We ran r2SCAN on the (2 2 1) facet of delta′-LiAl3 and found that its surface energy is 0.9 J/m².
We ran PBEsol on the (0001) facet of MAX-phase Nb2GaC and found that its surface energy is 2.4 J/m².
When the (21-30) facet of gamma-MoC [P-6m2] is calculated with r2SCAN, the surface energy is 3.6 J/m².
When the (0 1 0) facet of Ti3Ru [Immm] is calculated with LDA, the surface energy is 2.4 J/m².
When the (3 3 1) facet of full-Heusler Ni2TiSn (ISPIN = 1) is calculated with r2SCAN, the surface energy is 1.7 J/m².
We ran r2SCAN on the (1 1 0) facet of Gd2Mo2O7 [Fd-3m] and found that its surface energy is 1.4 J/m².
When the (1 2 3) facet of La3Au9In2 [Immm] is calculated with r2SCAN, the surface energy is 0.8 J/m².
When the (2 1 3) facet of NiRh3 [I4/mmm] is calculated with r2SCAN, the surface energy is 2.4 J/m².
We ran r²SCAN+rVV10 on the (1 2 1) facet of perovskite YGaO3 [Pnma] and found that its surface energy is 1.7 J/m².
We ran r2SCAN on the (111) surface of Ag26HgF27 [Fm-3m] and found that its surface energy is 0.5 J/m².
We ran r2SCAN on the (1 1 -1) facet of LaCoN3 [C2/m] (ISPIN = 1) and found that its surface energy is 0.6 J/m².
When the (1 0 -3) facet of I3Br [P-1] is calculated with r²SCAN+rVV10, the surface energy is 0.1 J/m².
When the (10-10) surface of CuTaO3 [R-3c] is calculated with r2SCAN, the surface energy is 0.7 J/m².
When the (112) surface of As4Se3 [Pnma] is calculated with r²SCAN+rVV10, the surface energy is 0.2 J/m².
We ran r²SCAN+rVV10 on the (2 1 1) facet of CeNiB4 [I4/mmm] (ISPIN = 1) and found that its surface energy is 2.6 J/m².
When the (1 1 0) facet of C11b HfPd2 is calculated with r2SCAN, the surface energy is 1.6 J/m².
When the (011) surface of LiMnVO4 [Cmcm] is calculated with r²SCAN+U, the surface energy is 0.7 J/m².
When the (0 1 0) facet of MnFe4Si3 [Amm2] is calculated with r2SCAN, the surface energy is 2.1 J/m².
We ran r2SCAN on the (221) surface of GdAl3 [Pm-3m] and found that its surface energy is 1.1 J/m².
We ran r2SCAN on the (0001) facet of ZnIn2GeO6 [R3] (remark: may be polar) and found that its surface energy is 1.2 J/m².
We ran r2SCAN on the (111) surface of Ti4ZnGa3 [Fmmm] and found that its surface energy is 2.0 J/m².
We ran r2SCAN on the (114) surface of ZrPt2In7 [I4/mmm] and found that its surface energy is 0.9 J/m².
When the (10-10) facet of Er3GeN2 [P63/mmc] is calculated with r2SCAN, the surface energy is 1.2 J/m².
We ran r2SCAN on the (100) surface of Cs3BiSe3 [P213] and found that its surface energy is 0.2 J/m².